When orthorhombic calcium silver silicide (CaAgSi<sub>2</sub>) [Cmcm, no. 63] is calculated with r2SCAN, the mass of Ni taken up in step 1 relative to initial sample mass is 7.2 %. We ran r2SCAN on Ga4SnO8 [C2/m] and found that its mass of Ni taken up in step 1 relative to initial sample mass is 39.1 %.